DFT results

*HCOOH → *HCOO + *H on CO*-precovered Ir(211), 9.1 CO* nm⁻², cell cross-section 1.09 nm^2
functional: optB88-vdW//rev-vdW-DF2
remark: not checked against measurements
energy change of the surface reaction, each species adsorbed on its own: -0.49 eV